DFT results

Compound; Symmetry; System; Method; Remark; Result
Mn; R-3m; at 5 GPa; WC; -; "mean density of states in a window of roughly ±0.2 eV centred on E_F 1.369 states/eV per atom; average v_F 2.983 10⁵ m/s"
Cd5S2SeTe2; C2/m, #12; -; DFT-HSE06; -; mean density of states in a window of roughly ±0.2 eV centred on E_F 0.069 states/eV per atom
Cu2InAlSe4; I-4; +0.75% biaxial strain in the (001) plane; DFT-HSE06; without LO-TO splitting; ω_max(Γ) 348 cm⁻¹
CoMn7; Fm-3m, #225; constrained to the CoNi7 lattice; PBEsol+SOC; -; "mean density of states in a window of roughly ±0.2 eV centred on E_F 1.453 states/eV per atom; largest on-site spin moment 0.001 μB"